Calculated properties

Crystal	Space group	Case	Method	Remark	Result
(101)-oriented Co2Al3 surface	I4/mmm	thickness t = 8.6 Å	v2-sregTM	-	density of states within about 0.2 eV of the Fermi level 0.382 states/eV per atom; spin polarisation near the Fermi level 17.75 %; largest spin moment on one atom 0.951 μB
Zr2Nb	P4/nmm	-	optPBE-vdW	-	density of states within about 0.2 eV of the Fermi level 1.485 states/eV per atom
YbMgGe	Pnma	neutral Ge-on-Mg antisite, 24-atom cell	r2SCAN meta-GGA	doubtful	density of states within about 0.4 eV of the Fermi level 4.437 states/eV per atom
BaAg2Sn3	P6/mmm	neutral V_Ba defect, 36 atoms per supercell	HSE06 hybrid DFT	-	density of states within about 0.4 eV of the Fermi level 0.314 states/eV per atom
YNi2Sb2	P4/nmm	-	DFT (PBEsol)	-	computed band gap 0.0 eV
calcium titanate-type MgAl2O4	-	Sn_Mg defect, site fraction 1/6	HSE06 hybrid DFT	-	substitution energy 6.9 eV
(010)-oriented Ti3Ru3Ni2Al2 surface	Amm2	thickness t = 4.1 Å	DFT (PBEsol)	-	surface energy 2.3 J/m2
YAuSi	P-6m2	-	r2SCAN meta-GGA	-	density of states within about 0.4 eV of the Fermi level 0.500 states/eV per atom
NaBeP	P-6m2	(11-20) surface, 14.6 Å film	DFT (PBEsol)	-	ionization potential 4.0 eV
Au3Ag8	-	(100) surface slab, film thickness ~9 Å, {510}-oriented with respect to the parent cubic axes, Cu in place of the outermost Ag	HSE06 hybrid DFT	-	density of states within about 0.2 eV of the Fermi level 0.215 states/eV per atom
BaZn3Ga4	P4/mmm	-	r2SCAN meta-GGA	-	lattice constant a 4.451 Å; lattice constant c 8.159 Å
Pt5Se6Te4	P-3m1	-	r2SCAN+D3(BJ)	-	lattice constant a 3.865 Å; lattice constant c 25.94 Å